At the PBEsol+DMFT level, V2CrIr2CuGa2 (P-4m2) shows a largest screened d-shell local moment in the paramagnetic phase of 0.319 μ_B, a maximum short-time (τ = 0) d-shell moment of 1.981 μ_B and a m*/m_band of 1.251.
According to rev-vdW-DF2, orthorhombic silicon disulfide (-3% biaxial strain in the (010) plane) has a calculated Eg^dir of 2.897 eV.
According to GGA-PBEsol, Zr6MoCu (Pmmm) has a density of states N(E) averaged over approximately EF ± 0.2 eV of 1.057 states/eV per atom, a GH of 43.27 GPa, a Hill Young's modulus EH of 115.1 GPa, a ν (Hill average) of 0.330, a longitudinal wave speed cL in a polycrystal of 4.792 km/s and a shear sound speed (polycrystalline) of 2.415 km/s.
According to HSE, SiSn (P-3m1, No. 164) (+2% uniaxial strain along [11-20], other dimensions held) (remark: doubtful) has a calculated Eg^dir of 0.682 eV.
According to GGA-PBEsol, Fe13Ge3 (Pm-3m, No. 221) (+1.5% biaxial strain in the (001) plane) has a net magnetization of 1.58 μB per atom.
According to r²SCAN, CuZrF6 (P21/c) has a net magnetization of 0.12 μB per atom.
According to GGA-PBEsol, Sr2Pd3CuBi4 (P-4m2) (-2.4% uniaxial strain along [100]) has an atomic volume of 24.6 A^3/atom.
At the Stillinger-Weber (force field) level, Cd7HgS6Se2 (P3m1) shows a wavenumber of the lowest-lying optical phonon at the Brillouin zone centre (negative if imaginary) of 28.70 1/cm.